DFT results

Crystal	System	Functional	Remark	Result
a bilayer of α-In2Se3 (fourfold side down) on α-In2Se3 (fourfold side up) with its upper layer shifted 1/6 of the cell's long diagonal from AcBbA AbBcA stacking	at +1% biaxial strain, sites lettered from the bottom, anions in capitals, AcBbA BcCaB is at 1/3	r2SCAN+rVV10	not checked against measurements; a layer's own planes slip at some shifts, so it may keep its form only by symmetry	E − E(AcBbA BcCaB) 53.89 meV per unit cell; interlayer gap Δz between the interfacial atomic planes 3.400 Å; dipole potential step (upper vacuum relative to lower vacuum) -16.0 mV
bilayer of α-In2Se3-type In2S3 (fourfold side down) on α-In2Se3-type In2S3 (fourfold side up) midway between AcBbA BcCaB and AcBbA CaAbC stacking	bottom-up stacking notation, uppercase anions	r2SCAN+rVV10	not checked against measurements; a layer's own planes slip at some shifts, so it may keep its form only by symmetry	E − E(AcBbA BcCaB) 20.21 meV per unit cell; interlayer gap Δz between the interfacial atomic planes 3.165 Å
bilayer of α-In2Se3-type Ga2S3 (fourfold side down) on α-In2Se3-type Ga2S3 (fourfold side up) in AcBbA AbBcA stacking	bottom-up stacking notation, uppercase anions	DFT (LDA)	not checked against measurements	E − E(AcBbA BcCaB) 55.07 meV per unit cell; interlayer gap Δz between the interfacial atomic planes 3.764 Å